Formula & Symmetry & Method & Result \\
\hline
BaGa$_{2}$Se$_{4}$ & Cccm, orthorhombic & r²SCAN+rVV10 & ratio of bulk to shear moduli (K/G) 1.75; longitudinal sound velocity v$_{L}$ 3.40 km/s; transverse sound velocity 1.94 km/s; average elastic wave velocity v$_{m}$ 2.15 km/s; T$_{D}$ 210 K; minimum lattice thermal conductivity κ$_{min}$ 0.43 W/m·K \\
C$_{22}$H$_{18}$Cr$_{2}$HgO$_{10}$ & P$\bar{1}$, triclinic & DFT-HSE06 & computed band gap 3.39 eV \\
K2PbSi4O10 & P-1 & DFT-r2SCAN & occupation n_3p per K atom 6.0; band center ε_3p − E$_{VBM}$ of occupied K states -11.84 eV; occupation n_6s per Pb atom 1.8; band center ε_6s − E$_{VBM}$ of occupied Pb states -5.12 eV; occupation n_6p per Pb atom 1.0; band center ε_6p − E$_{VBM}$ of occupied Pb states -2.93 eV \\
Ni2VSe4 & C2/m & DFT-r2SCAN & C44 45.0 GPa; C55 40.7 GPa; C66 51.2 GPa; C15 0.2 GPa; C25 2.8 GPa; C35 5.3 GPa \\